First-principles data

NiCo<sub>2</sub>Rh [Pmm2, orthorhombic] / PBEsol+SOC / density of states N(E) averaged over approximately E<sub>F</sub> ± 0.2 eV 1.016 states/eV per atom / maximum spin magnetic moment on a single atom 1.756 μ_B / magnitude of the largest atomic orbital magnetic moment 0.076 μ_B